Mn3Co (space group Pm-3m) by MEAM (force field) => polycrystalline shear wave velocity 2.451 km/s, elastic Debye temperature θD 360.2 K
monoclinic NbO8Sc2Ta (space group P2) by GGA-PBE => polycrystalline shear wave velocity 3.445 km/s, elastic Debye temperature θD 503.4 K
orthorhombic B3Ca2LiMg2N6 (space group Fmmm) by GGA-PBEsol => polycrystalline shear wave velocity 3.937 km/s, elastic Debye temperature θD 586.8 K
Al3GaF12 (space group Im-3m) by PET-MAD-S 1.6 (machine-learned potential) => polycrystalline shear wave velocity 4.777 km/s, elastic Debye temperature θD 689.1 K